Computed values

We ran PBEsol+U on Ba2ZrTiO6 (space group Fm-3m) (at 6 GPa) (remark: doubtful: it includes the strain energy of another functional's geometry) and found that its enthalpy with the Pmm2 phase taken as zero is -24.96 meV/atom.